Q: What does r²SCAN give for S_Ir at the Σ3 (112)[1$\bar{1}$0] STGB in CsCl-type IrAl (on the most open Ir site of the GB, 1 solute/0.88 nm²) (remark: not checked against measurements)?
A: The solute binding energy relative to a substitutional site in bulk IrAl, negative if bound is -0.82 eV.